DFT results

orthorhombic CoNiB(010) slab [Fdd2], 4.6 Å thick | PBEsol+SOC | magnetic moment: 0.23 μB/atom